{"compound": "tetragonal CoRh7", "space_group": "I4/mmm", "method": "r2SCAN meta-GGA", "transverse speed of sound in a polycrystal [km/s]": 3.589, "elastic Debye temperature [K]": 498.9}
{"compound": "trigonal AgAl4Co3", "space_group": "P3m1", "method": "r2SCAN+rVV10", "transverse speed of sound in a polycrystal [km/s]": 2.720, "elastic Debye temperature [K]": 380.8}
{"compound": "tetragonal CuNi3Pt4", "space_group": "I4/mmm", "method": "DFT (PBEsol)", "transverse speed of sound in a polycrystal [km/s]": 2.400, "elastic Debye temperature [K]": 341.1}
{"compound": "tetragonal Fe3Pt4Si", "space_group": "I4/mmm", "method": "DFT (PBEsol)", "transverse speed of sound in a polycrystal [km/s]": 2.360, "elastic Debye temperature [K]": 331.5}
{"compound": "triclinic GaHg2NaS4", "space_group": "P1", "method": "PET-OMat-S (machine-learned potential)", "transverse speed of sound in a polycrystal [km/s]": 1.622, "elastic Debye temperature [K]": 184.6}
{"compound": "rhombohedral FeS6Sc3", "space_group": "R-3", "method": "DFT (PBEsol)", "transverse speed of sound in a polycrystal [km/s]": 2.739, "elastic Debye temperature [K]": 344.3}
{"compound": "triclinic Al5IrNi3Ru", "space_group": "P-1", "system": "P-1 order with 67% unlike pairs", "method": "PET-OMat-S (machine-learned potential)", "transverse speed of sound in a polycrystal [km/s]": 2.897, "elastic Debye temperature [K]": 402.5}
{"compound": "tetragonal CrFe3Ta4", "space_group": "I4/mmm", "system": "I4/mmm order with 50% unlike pairs", "method": "MACE-MPA-0 (machine-learned potential)", "transverse speed of sound in a polycrystal [km/s]": 2.550, "elastic Debye temperature [K]": 349.8}
{"compound": "MnCo2Al3", "space_group": "P4/mmm", "method": "DFT (PBEsol)", "transverse speed of sound in a polycrystal [km/s]": 4.241, "elastic Debye temperature [K]": 617.9}
{"compound": "orthorhombic Nb3W", "space_group": "Immm", "method": "DFT (PBEsol)", "transverse speed of sound in a polycrystal [km/s]": 2.013, "elastic Debye temperature [K]": 263.9}
{"compound": "triclinic O4PdPtRb2", "space_group": "P1", "method": "SevenNet-0 (machine-learned potential)", "transverse speed of sound in a polycrystal [km/s]": 1.537, "elastic Debye temperature [K]": 181.6}
{"compound": "tetragonal Fe2NbNi5", "space_group": "I4/mmm", "system": "on the lattice of CrFe2Ni5", "method": "r2SCAN meta-GGA", "remark": "doubtful: it relaxed to a cell whose proportions differ from the given one's by over 8%", "transverse speed of sound in a polycrystal [km/s]": 2.959, "elastic Debye temperature [K]": 439.3}
{"compound": "tetragonal Mn4Mo5Nb", "space_group": "P4/mmm", "method": "DFT (PBEsol)", "transverse speed of sound in a polycrystal [km/s]": 2.618, "elastic Debye temperature [K]": 366.7}
{"compound": "AlGa3N4", "space_group": "Pmm2", "method": "r2SCAN meta-GGA", "transverse speed of sound in a polycrystal [km/s]": 4.616, "elastic Debye temperature [K]": 683.0}
{"compound": "Co7Ga", "space_group": "I4/mmm", "method": "DFT (PBEsol)", "transverse speed of sound in a polycrystal [km/s]": 3.122, "elastic Debye temperature [K]": 473.1}
{"compound": "monoclinic CuGaHg2SSe3", "space_group": "Cc", "method": "MACE-MPA-0 (machine-learned potential)", "transverse speed of sound in a polycrystal [km/s]": 1.644, "elastic Debye temperature [K]": 186.4}
{"compound": "triclinic C2NOZr4", "space_group": "P-1", "method": "SevenNet-l3i5 (machine-learned potential)", "transverse speed of sound in a polycrystal [km/s]": 3.982, "elastic Debye temperature [K]": 567.1}
{"compound": "tetragonal GaMgNi6", "space_group": "P4/mmm", "method": "DFT (PBEsol)", "transverse speed of sound in a polycrystal [km/s]": 3.123, "elastic Debye temperature [K]": 462.9}
{"compound": "Zr2VCo2Cu", "space_group": "P21/m", "method": "PET-OMat-S (machine-learned potential)", "transverse speed of sound in a polycrystal [km/s]": 2.829, "elastic Debye temperature [K]": 384.4}
{"compound": "hexagonal GaPtU", "space_group": "P-62m", "method": "DFT (PBEsol)", "transverse speed of sound in a polycrystal [km/s]": 1.875, "elastic Debye temperature [K]": 236.2}
{"compound": "fcc titanium", "method": "HSE06 hybrid DFT", "transverse speed of sound in a polycrystal [km/s]": 3.532, "elastic Debye temperature [K]": 453.4, "expt.": "Ti (P63/mmc): transverse speed of sound 3.11 km/s (polycrystal, 293 K), Debye temperature 420 K (low-temperature value)"}
{"compound": "trigonal GaPbPt4Y2", "space_group": "P312", "method": "SevenNet-l3i5 (machine-learned potential)", "transverse speed of sound in a polycrystal [km/s]": 1.588, "elastic Debye temperature [K]": 195.2}
{"compound": "trigonal Al3AsBP3", "space_group": "P3m1", "method": "r2SCAN meta-GGA", "transverse speed of sound in a polycrystal [km/s]": 4.284, "elastic Debye temperature [K]": 532.4}
{"compound": "tetragonal Cu2Si2U", "space_group": "I4/mmm", "method": "DFT (PBEsol)", "transverse speed of sound in a polycrystal [km/s]": 2.908, "elastic Debye temperature [K]": 389.7}